DFT results

Crystal  Space group  Case  Method  Remark  E_surf [J/m^2]
rhombohedral Ru3Ir3Co  R3m  (11-20) surface, thickness t = 5.3 Å  PET-OMat-S (machine-learned potential)  -  2.79
RhPdAgIn  F-43m  (110) surface, 4.5 Å film  MACE-MPA-0 (machine-learned potential)  -  1.00
rhombohedral Mg2BiN  R-3m  (11-20) surface, thickness t = 8.2 Å  r²SCAN  -  1.20
tetragonal FePt2  I4/mmm  (101) surface, thickness t = 13.2 Å  r²SCAN  -  2.06
hexagonal RhZn2Ga  P63/mmc  (0001) surface, thickness t = 4.0 Å  PET-OMat-S (machine-learned potential)  -  1.02
rhombohedral CoNi3Cu4  R3m  (11-20) surface, thickness t = 3.7 Å  GGA-PBEsol  -  2.35
orthorhombic BaRu2O6  Pbam  (010) surface, thickness t = 10.1 Å  GGA-PBEsol  -  1.15
monoclinic Cd2P3I  C2/c  (010) surface, thickness t = 4.6 Å  GGA-PBEsol  -  0.74
cubic MnRh2Ga  Fm-3m  (110) surface, thickness t = 8.4 Å  DFT-LDA  doubtful: it includes the strain energy of another functional's geometry  2.46
tetragonal Pr2Pt2In  P4/mbm  (100) surface, thickness t = 3.9 Å  PET-OMat-S (machine-learned potential)  -  1.00
tetragonal calcium wolframate  I41/amd  (100) surface, thickness t = 7.4 Å  r2SCAN+rVV10  -  0.54
cubic Sc6Sn2N  Fm-3m  (111) surface, thickness t = 5.1 Å  r²SCAN  -  1.18